Computed values

[PBEsol] ScV3O6 in R3: energy of mixing from V2O3 and Sc2O3 in the R-3c structure = 73.25 meV/atom, Poisson's ratio (Hill average) = 0.358, longitudinal speed of sound in a polycrystal = 8.165 km/s, transverse speed of sound in a polycrystal = 3.835 km/s, elastic Debye temperature = 592.9 K